DFT results

crystal  symmetry  case  functional  remark  result
tetragonal In$_{2}$PtAg intermetallic  P4/mmm  -  SCAN+rVV10  doubtful  average electron speed at the Fermi level 10.42 10⁵ m/s
orthorhombic TlNaSeTe  I2$_{1}$2$_{1}$2$_{1}$  -  DFT (LDA)  doubtful: it includes the strain energy of another functional's geometry  formation enthalpy -0.42 eV per atom
tetragonal MnScAsO  P4/nmm  +1% equibiaxial strain in (001)  HISS  -  lowest zone-center optical phonon frequency (negative if imaginary) -34.33 cm⁻¹
rhombohedral strontium gold germanide Sr$_{2}$Au$_{3}$Ge  R$\bar{3}$m  +1.5% (0001) biaxial strain, out-of-plane dimension fixed  HISS  without LO-TO splitting  maximum zone-center phonon frequency (no LO-TO splitting) 134 cm⁻¹
Au2Cd3  R-3m  -  DFT-HSE06  -  electronic DOS in a window of about ±0.2 eV centered on the Fermi energy 0.247 states/eV per atom
trigonal Cd$_{2}$Ba$_{2}$O$_{2}$SeTe  P3m1  -  DFT-PBEsol  -  compression modulus 47 GPa
rhombohedral La$_{2}$Rh intermetallic  R$\bar{3}$m  -0.8% equibiaxial strain in (0001)  DFT-HSE06  -  calculated bandgap 0.00 eV
monoclinic PtSn$_{2}$S$_{4}$Se$_{2}$  C2/m  -1% equibiaxial strain in (100)  r2SCAN+D3(BJ)  -  calculated lowest direct band-gap energy E$_{dir}$ 1.343 eV
rhombohedral cesium lead oxide Cs$_{2}$Pb$_{2}$O$_{3}$  R$\bar{3}$m  -  DFT (LDA)  -  lowest zone-center optical phonon frequency (negative if imaginary) -34.61 cm⁻¹
Ta2CrRuN2  P4mm  -  PBEsol+DMFT  -  largest paramagnetic-state d-shell local moment at long times 1.071 μ_B; max. d-shell μ$_{inst}$ 2.198 μ_B; quasiparticle mass enhancement 1.752
cubic MgRhCuSn intermetallic  F$\bar{4}$3m  -  DFT-r2SCAN  -  D$_{calc}$ 8.187 g/cm3; average nearest-neighbour interatomic distance 2.732 Å; unit-cell parameter a 6.309 Å; mean bond length between the Rh site and its 8 nearest neighbours 2.732 Å
rhombohedral magnesium aluminum selenide MgAl$_{2}$Se$_{4}$  R$\bar{3}$m  -  DFT (LDA)  doubtful: it includes the strain energy of another functional's geometry  formation enthalpy -0.98 eV per atom